First-principles data

At the PET-OMAD-S (machine-learned potential) level, Cs2Sn4Cl5Br5 in Cm (+1.2% uniaxial strain along [100]) shows an atomic volume of 31.5 Å³ per atom. At the DFT-PBE level, Ge2InGa3S8 in C222 (on the lattice of Ge2BiGa3S8) shows an average nearest-neighbor distance of 2.481 angstrom and an average In-site bond length (6 nearest neighbors) of 2.670 angstrom.